formula	space group	theory	remark	result
ordered In₀.₆Al₀.₄P	I-4m2	TASK	-	hole conductivity effective mass (directional harmonic mean) 0.314 m0
HgBeZn2S2Se2	P2	r2SCAN-L	-	hole conductivity effective mass (directional harmonic mean) 0.324 m0; enthalpy of mixing ΔH_mix from the Cmm2 end members HgZn₃S₂Se₂ and HgBe₃S₂Se₂ -1.013 meV atom⁻¹
ordered AlP₀.₂₅As₀.₇₅	Amm2	SCAN	-	hole conductivity effective mass (directional harmonic mean) 0.280 m0
Mg₂BeHgTe₄	P-42m	PBEsol	-	hole conductivity effective mass (directional harmonic mean) 0.252 m0; modulus of rigidity (Hill average) 16.15 GPa; Young's modulus (Voigt–Reuss–Hill average) 42.99 GPa; frequency of the highest optical mode at Γ in the computed cell 417.8 1/cm; enthalpy of mixing ΔH_mix from the P-43m end members Be₃HgTe₄ and Mg₃HgTe₄ 11.48 meV atom⁻¹; polycrystalline Poisson's ratio ν (Hill average) 0.331
ordered Mg₀.₂₅Hg₀.₂₅Zn₀.₅S	R3m	r2SCAN	-	hole conductivity effective mass (directional harmonic mean) 0.498 m0
Ta4Rh4Ga2BiSb	I-4	r2SCAN+rVV10	-	hole conductivity effective mass (directional harmonic mean) 0.805 m0
Cu₄HfTe₄	I-42m	r2SCAN+SOC	-	hole conductivity effective mass (directional harmonic mean) 0.548 m0
SrH2GeO2BrCl	Cm	PBEsol	doubtful	hole conductivity effective mass (directional harmonic mean) 2.249 m0
ordered Mg₂NBr₀.₅I₀.₅	R-3m	TM	-	hole conductivity effective mass (directional harmonic mean) 0.375 m0
ordered Cd₀.₅Hg₀.₅Sb₂S₄	C2/m	BEEF-vdW	-	hole conductivity effective mass (directional harmonic mean) 0.711 m0
RbAgSnCl6	P312	TASK	doubtful	hole conductivity effective mass (directional harmonic mean) 6.093 m0
NaCd₂GaSe₃S	Cm	PBEsol	-	hole conductivity effective mass (directional harmonic mean) 0.328 m0; modulus of rigidity (Hill average) 12.96 GPa; Young's modulus (Voigt–Reuss–Hill average) 35.37 GPa; frequency of the highest optical mode at Γ in the computed cell 332.7 1/cm; enthalpy of mixing ΔH_mix from the I-42m end members NaCd₂GaS₄ and NaCd₂GaSe₄ 1.479 meV atom⁻¹; polycrystalline Poisson's ratio ν (Hill average) 0.364
CdCu₂SiSe₄	I-42m	r2SCAN	-	hole conductivity effective mass (directional harmonic mean) 0.332 m0
K2MgGeSe4	I-42m	LMBJ	doubtful	hole conductivity effective mass (directional harmonic mean) 1.559 m0
RbLuTe₂	R-3m	r2SCAN	-	hole conductivity effective mass (directional harmonic mean) 0.337 m0
ordered Zr₀.₅Ti₀.₅Br₄	P2	optB88-vdW	doubtful	hole conductivity effective mass (directional harmonic mean) 1.165 m0